{"formula": "tetragonal (P42/nmc) phase of HfO₂ doped with Ni on 6.25% of cation sites, with 3.12% of the O sites vacant for charge compensation", "case": "zero stress, one Hf₃₀Ni₂O₆₂ special quasirandom structure (SQS)", "xc": "r2SCAN+rVV10", "remark": "the tetragonal cell is distorted, and is tetragonal only on average", "average Z*_Born(Ni) [e]": 2.14, "average Z*_Born(Hf) [e]": 5.18, "average Z*_Born(O) [e]": -2.58}
{"formula": "amorphous SiO2 with 4.1 OH per nm²", "case": "HfCl4 adsorbed on a full inhibitor layer of butyltrihydroxysilane (bound by Si(nBu)(OH)3 + H* → SiC4H11O2* + H2O; 2.8 per nm²), 1.45 nm² cell", "xc": "ωB97M-V//r2SCAN+rVV10", "remark": "not checked against measurements; one patch of a glass that a learned potential made; the slab has a lower form", "adsorption energy of the intact molecule, negative when bound [eV]": -1.83}